Computed values

Within r2SCAN, the sodium thallium chloride NaTlCl<sub>2</sub> [R-3m, rhombohedral] is found to have a net spin moment of 0.0 μ_B/atom.

Within r2SCAN, the calcium palladium germanide CaPd<sub>2</sub>Ge<sub>2</sub> [I4/mmm, tetragonal] is found to have a net spin moment of 0.0 μ_B/atom.

Within HSE06, C<sub>2</sub>K<sub>2</sub>MgO<sub>6</sub> [R-3m, rhombohedral] is found to have a net spin moment of 0.0 μ_B/atom.

Within r2SCAN, D019 ZrNi3 [P63/mmc] is found to have a net spin moment of 0.0 μ_B/atom.

the Nd-Tl compound NdTl<sub>2</sub> [Imma, orthorhombic] was studied in PBE (remark: 4f moments left out), where its net spin moment equals 0.0 μ_B/atom.

Within r2SCAN, CrH<sub>2</sub>LiO [Imm2, orthorhombic] is found to have a net spin moment of 0.0 μ_B/atom.

Within r2SCAN+rVV10, Rb3Cu4Br12 [Im-3m] is found to have a net spin moment of 0.0 μ_B/atom.

Within r2SCAN+rVV10, Cl<sub>4</sub>ORe [I4, tetragonal] is found to have a net spin moment of 0.0 μ_B/atom.

the Sc-Pt-Hg-Sn compound Sc<sub>2</sub>PtHgSn<sub>2</sub> [R3m, rhombohedral] was studied in HSE06, where its net spin moment equals 0.0 μ_B/atom.

Within r2SCAN, LiMgH4 [R-3m] is found to have a net spin moment of 0.0 μ_B/atom.

Within PBE, the Sc-Pt-Ga compound ScPt<sub>2</sub>Ga [Fm-3m, cubic] is found to have a net spin moment of 0.0 μ_B/atom.

Within r2SCAN, the barium beryllium germanide BaBeGe [P6<sub>3</sub>/mmc, hexagonal] is found to have a net spin moment of 0.0 μ_B/atom.

the zirconium aluminum carbide Zr<sub>2</sub>Al<sub>3</sub>C<sub>4</sub> [P6<sub>3</sub>/mmc, hexagonal] was studied in r2SCAN, where its net spin moment equals 0.0 μ_B/atom.

KMnCl3 [P4/mbm] was studied in r2SCAN+U, where its net spin moment equals 0.0 μ_B/atom.

the Sc-Bi compound Sc<sub>2</sub>Bi [P4/nmm, tetragonal] was studied in r2SCAN+rVV10 (remark: the magnetic order is undecided), where its net spin moment equals 0.2 μ_B/atom.

I<sub>2</sub>LuO<sub>2</sub>Y [R3m, rhombohedral] was studied in r2SCAN+rVV10, where its net spin moment equals 0.0 μ_B/atom.

Within r2SCAN, the tungsten rhenium osmium nitride WRe<sub>2</sub>OsN [P6<sub>3</sub>mc, hexagonal] is found to have a net spin moment of 0.0 μ_B/atom.

the zirconium manganese phosphide ZrMn<sub>4</sub>P<sub>2</sub> [P4<sub>2</sub>/mnm, tetragonal] was studied in r2SCAN, where its net spin moment equals 0.0 μ_B/atom.

NbMoO5Cl [Pm] was studied in r2SCAN+rVV10, where its net spin moment equals 0.0 μ_B/atom.

LiCuTe [F-43m] was studied in r2SCAN, where its net spin moment equals 0.0 μ_B/atom.

the lithium zirconium chloride Li<sub>2</sub>ZrCl<sub>6</sub> [P-31m, trigonal] was studied in r2SCAN, where its net spin moment equals 0.0 μ_B/atom.

Within r2SCAN, the lanthanum scandium molybdenum oxide La<sub>2</sub>ScMoO<sub>6</sub> [P2<sub>1</sub>/c, monoclinic] is found to have a net spin moment of 0.0 μ_B/atom.

the Zr-Ti-Zn compound Zr<sub>2</sub>TiZn [Fm-3m, cubic] was studied in PBE, where its net spin moment equals 0.0 μ_B/atom.

Within r2SCAN+rVV10, the cesium thallium mercury selenide CsTlHgSe<sub>2</sub> [Pmc2<sub>1</sub>, orthorhombic] is found to have a net spin moment of 0.0 μ_B/atom.

the barium copper oxide Ba<sub>4</sub>CuO<sub>5</sub> [P2<sub>1</sub>/m, monoclinic] was studied in r2SCAN, where its net spin moment equals 0.0 μ_B/atom.

BPS<sub>2</sub>W [P-3m1, trigonal] was studied in r2SCAN+rVV10, where its net spin moment equals 0.0 μ_B/atom.

the thallium gold sulfide TlAu<sub>3</sub>S<sub>2</sub> [P-3m1, trigonal] was studied in HSEsol, where its net spin moment equals 0.0 μ_B/atom.

Within r2SCAN, NaP<sub>2</sub>PbSe<sub>6</sub> [R3, rhombohedral] is found to have a net spin moment of 0.0 μ_B/atom.

the potassium palladium arsenide K<sub>2</sub>PdAs<sub>2</sub> [Cmcm, orthorhombic] was studied in HSEsol, where its net spin moment equals 0.0 μ_B/atom.

Within r2SCAN, Ni9Cu3Ga4 [Pm-3m] is found to have a net spin moment of 0.0 μ_B/atom.

the calcium lutetium palladium germanide CaLuPd<sub>6</sub>Ge [R3m, rhombohedral] was studied in PBEsol, where its net spin moment equals 0.0 μ_B/atom.

the titanium cobalt tin antimonide Ti<sub>2</sub>Co<sub>2</sub>SnSb [I-42d, tetragonal] was studied in PBE, where its net spin moment equals 0.0 μ_B/atom.